Calculations on a two-dimensional crystal of ordered HfS₀.₅Se₁.₅ (+3% biaxial strain in its plane) with CHGNet 0.3.0 (machine-learned potential) yield a frequency of the lowest Γ-point optical mode (negative values denote imaginary frequencies) of 21.20 1/cm.